Task: estimate the DFT-r2SCAN result for the (010) surface plane of Ti-Mo compound TiMo2 [Fmmm] (6.9 Å slab).
Answer: average DOS within approximately ±0.2 eV of the Fermi level 1.289 states/eV per atom